{"compound": "CH3CH2OH* dissociation to CH3CH2O* + H* on PF3/Ir(111) with 2.9 PF3 species/nm²", "system": "simulation cell of 1.03 nm² in the surface plane", "method": "rev-vdW-DF2", "remark": "this method missed its lab check on clean surfaces' barriers", "activation barrier from the adsorbed reactant [eV]": 0.70, "reverse activation barrier from the separately adsorbed products [eV]": 0.50, "energy of the transition state less that on the clean surface, both relative to the gas [eV]": -0.07}
{"compound": "BAs (space group F-43m) doped with Cd to 1.1×10²¹ cm⁻³ (3.12% substitution of B)", "system": "neutral dopants on a regular lattice, r2SCAN cell of the dopant-free crystal, SOC off", "method": "TASK on r2SCAN geometries", "remark": "not checked against measurements; one dopant per cell can't show mixed charge states", "number of free holes per dopant": 1}
{"compound": "SiO2(101) (α-cristobalite, 4.9 single silanols/nm²)", "system": "reaction O-WF5* + iPrOH → O-WF4(OiPr)* + HF (co-reactant's ligand exchange; following O-H* + WF6 → O-WF5* + HF; the grafted W is bonded to one O of the surface), periodic cell with a 1.63 nm² cross section", "method": "HSE06-D3(BJ)//r2SCAN+rVV10", "lowest unoccupied level of the slab (after the step, with any gaseous product gone, relative to vacuum) [eV]": -3.98}
{"compound": "InGaZnO4:Hf (R3m) at a doping concentration of 4.9×10²⁰ cm⁻³ (4% of Zn replaced)", "system": "crystal with separate Ga and Zn layers, neutral dopants in a periodic supercell, undoped r2SCAN lattice parameters, without SOC", "method": "TASK on r2SCAN geometries", "remark": "the same calculation in HSE06 missed its lab check", "calculated change in the band gap on doping (between the host-like band edges) [eV]": -0.034}
{"compound": "SiHCl3 adsorbed on the Si-terminated CoSi2(111) surface precovered with 16.1 Si atoms/nm²", "system": "simulation cell of 1.12 nm² in the surface plane", "method": "rev-vdW-DF2", "net Bader charge on the adsorbate [e]": -0.04, "work function change on adsorption [eV]": -0.35, "highest harmonic wavenumber of the adsorbate [cm-1]": 2233}
{"compound": "clean Ru(0001) surface", "system": "gain peak (mostly the antisymmetric C-H stretch of CH3 bonded to N) in the infrared difference spectrum (after less before, reacting groups only, field normal to the surface, 20 cm-1 line width) of the step NMe2* → MeN=CH2* + H* (earlier: NMe2 is adsorbed alone), lateral cell size 1.0 nm²", "method": "r2SCAN+rVV10", "remark": "such values missed their lab check in r2SCAN+rVV10; the product may have lower forms", "harmonic wavenumber [cm-1]": 3016}
{"compound": "gas-phase dissociative electron attachment e⁻ + SnMe3(O2CH) → SnMe3 + O2CH⁻", "method": "CCSD(T)//ωB97X-D3(BJ)", "remark": "not checked against measurements", "thermochemical threshold energy at 0 K [eV]": 0.87}
{"compound": "aluminum nitride (AlN)", "system": "pair made of B at the Al position and Sc at the Al position, charge 0, atom: N with 1 B at 1.62 Å, 2 Al at 1.91 to 1.92 Å and 1 Sc at 2.08 Å, 1.6 Å from the defect", "method": "PBEsol ΔSCF on r2SCAN geometries", "remark": "such values missed their lab check", "core-level N 1s binding-energy shift (relative to the perfect crystal) [eV]": -0.10}
{"compound": "bare (110) surface of RuAl", "system": "ordered monolayer of the thiol C8H18S (R-SH → RS* + ½ H2, R = octyl)", "method": "rev-vdW-DF2", "remark": "this kind of calculation missed its lab check; r2SCAN+rVV10's magnetism here may be an artefact", "packing density with the lowest energy per molecule (out of 3.19, 3.99 and 5.32) [molecules/nm²]": 3.99}
{"compound": "the gas-phase protolysis WO(OH)2F2 + H2O → WO(OH)3F + HF", "method": "transition-state theory with Eckart tunneling on PBE0-D3(BJ)//ωB97X-D3(BJ)", "remark": "the same calculation in ωB97M-V missed its lab check on rates", "log10 of the rate constant in cm³ molecule⁻¹ s⁻¹ (100 °C, high-pressure limit)": -14.8, "log10 of the rate constant in cm³ molecule⁻¹ s⁻¹ (200 °C, high-pressure limit)": -14.7, "log10 of the rate constant in cm³ molecule⁻¹ s⁻¹ (300 °C, high-pressure limit)": -14.6, "log10 of the rate constant in cm³ molecule⁻¹ s⁻¹ (400 °C, high-pressure limit)": -14.5}
{"compound": "a free-standing (010) film of 6 cation layers cut from polar orthorhombic (Pca21) Hf0.5Zr0.5O2", "system": "polar axis c, Hf and Zr in alternate planes, 2×1 cell, bare, doped with 1 Si for Hf per 53 Å² cell, dopants in the outermost cation layer", "method": "one-shot HSE06 on r2SCAN+rVV10 orbitals and geometries", "remark": "not checked against measurements", "solution energy (taking up α-cristobalite and giving off monoclinic HfO2) [eV per Si]": -0.208}
{"compound": "amorphous Ga-Zn oxide (Ga:Zn = 1:5)", "system": "O atom (neighbours Zn at 1.92 Å (which has 3 O), Zn at 1.95 Å (4 O), Zn at 2.01 Å (4 O), Zn at 2.20 Å (4 O)), defect-free, quenched sample 2, 1 eV broadening, energy scale calibrated to ZnO's measured peak", "method": "LAK with a full core hole on r2SCAN geometries", "remark": "not checked against measurements; a learned potential made the glass", "peak cross-section of the O K-edge absorption (1st of 3 peaks) [Mb]": 1.09, "peak cross-section of the O K-edge absorption (2nd of 3 peaks) [Mb]": 0.93, "peak cross-section of the O K-edge absorption (3rd of 3 peaks) [Mb]": 0.46}
{"compound": "bare Al(111) surface", "system": "ordered monolayer of the carboxylic acid C7H5F9O2 (R-COOH → RCOO* + ½ H2, R = 1H,1H,2H,2H-perfluorohexyl), 1-molecule cell, 3.63 molecules/nm²", "method": "optB88-vdW on rev-vdW-DF2 geometries", "remark": "this kind of calculation missed its lab check; such changes were mostly too negative; noisy by about 0.05 eV; a thicker slab binds a little more weakly", "change in work function on coating [eV]": 0.34}
{"compound": "gas-phase abstraction Cu(P(CH3)3)(acac) + O → Cu(CH3C(O)CHC(CH2)O)(P(CH3)3) + OH", "system": "acac: acetylacetonate", "method": "r2SCAN-D4//ωB97X-D3(BJ)", "remark": "the same calculation in ωB97M-V missed its lab check on activation energies; the saddle lies below the separated products", "activation enthalpy at 298 K (from separated reactants, triplet path) [kJ/mol]": -106.7}
{"compound": "ring opening of adsorbed cyclo[CCHCHCHCH] to adsorbed CHCHCHCCH on Al-terminated NiAl(100)", "method": "RPBE//rev-vdW-DF2", "remark": "not checked against measurements", "reaction energy (each species adsorbed separately) [eV]": -0.27}
{"compound": "WSe2 6-layer with stacking sequence AbA/BcB/CaC/BcB/AbA/BcB", "system": "sites labeled bottom to top, uppercase for anions and lowercase for cations", "method": "optB86b-vdW", "remark": "not checked against measurements", "lattice constant (fixed at the lone layer's) [Å]": 3.297, "electrostatic potential step (vacuum above minus below) [mV]": -50.6, "out-of-plane 2D polarization (positive upward) [pC/m]": -0.448}
{"compound": "solid In2(C12H26N2O2)2(Me)2 (C12H26N2O2 has SMILES CN(C)CCN(CC(C)(C)[O-])CC(C)(C)[O-])", "system": "molecular crystal, space group P21/c, 2 formula units per primitive cell, hypothetical packing copied from the Al analogue", "method": "rev-vdW-DF2", "mean In-O bond length [Å]": 2.151, "mean In-C bond length [Å]": 2.162, "mean In-N bond length [Å]": 2.477, "shortest intermolecular N-H contact [Å]": 2.61, "shortest intermolecular H-H contact [Å]": 2.21, "shortest intermolecular C-H contact [Å]": 2.81}
{"compound": "additional O atom in a-W64B20N16", "system": "averaged over supercells, rate-determining saddle of the easiest path percolating through the periodic cell", "method": "r2SCAN meta-GGA", "remark": "a learned potential made the glass", "distance from O to the nearest host atom [Å]": 1.96, "coordination number of O": 3.3}
{"compound": "cobalt (Co)", "space_group": "Fm-3m, #225", "system": "solute element In at the (111)-oriented free surface, indium adatom in a threefold fcc hollow of the terrace, coverage of one atom per 7.3 Å of step, on unreconstructed vicinal (332) with terraces of width 11.3 Å and close-packed B steps exposing triangular microfacets", "method": "RPBE on rescaled PBEsol geometries", "magnetic moment of In [μB]": 0.1}
{"compound": "initially unpassivated GaAs(110) with bromine adsorbed to an areal density of 4.4 atoms/nm²", "system": "removal of one surface atom as GaBr3(g), lateral cell area of 1.35 nm²", "method": "r2SCAN+rVV10", "remark": "not checked against measurements; a rebuilt layer, which a real surface needn't reach; an upper bound", "removal energy (at the easiest site found, with any ligands taken from the surface) [eV]": 3.38}
{"compound": "In-Ga-Zn oxide (amorphous, 2:3:1 metal atomic ratio)", "system": "In atom (bonded to 5 O at 2.07 to 2.17 Å) (the higher in coupling of 2 such), no defects, quench #5", "method": "LAK on r2SCAN geometries", "remark": "such values missed their lab check, which had only other elements; a learned potential made the glass", "quadrupole coupling C_Q of ¹¹⁵In [MHz]": 148}
{"compound": "product complex of the gas-phase ligand exchange Ir(acac)(cod) + Al(CH3)3 → Ir(CH3)(cod) + Al(acac)(CH3)2", "system": "singlet; acac: acetylacetonate, cod: 1,5-cyclooctadiene", "method": "r2SCAN-D4//ωB97X-D3(BJ)", "remark": "not checked against measurements", "enthalpy at 298 K relative to the separated reactants [kJ/mol]": -200.3}
{"compound": "bare TiC(100)", "system": "etch step CF4(g) → CF3 (near the surface, with no covalent bond to it) + F (on 1 Ti) (CF4 breaking its C-F bond), 1.21 nm² cell", "method": "rev-vdW-DF2//r2SCAN+rVV10", "remark": "not checked against measurements", "adsorption energy before reaction (negative if bound) [eV]": -0.18, "reaction energy (from the separated reactants to the product) [eV]": 1.14, "energy of the same dissociation (from the separated reactants to its lowest product found, which may be bonded otherwise than in the equation) [eV]": 0.36}
{"compound": "the aqueous cleavage of the Ga-N bond of Ga(OH)2(H2O)-NHGa(OH)2(H2O) (a cluster model of GaN) by oxalic acid", "system": "3 further explicit waters, etchant at 1 mol/L, a path on which the metal first binds the new group", "method": "PBE0-D3(BJ)/SMD//B3LYP-D4", "remark": "this method missed its lab check; rough, as its top isn't a saddle; the metal has fewer neighbors than in many solids, so may react far more easily than its film; the metal may hold too few waters; ωB97M-V's barriers on metals are below measured ones; forms with a further bridge, which can be much lower, were left out", "log10 of the Eyring rate per bond in s⁻¹ (25 °C, 1 mol/L of etchant)": -0.6}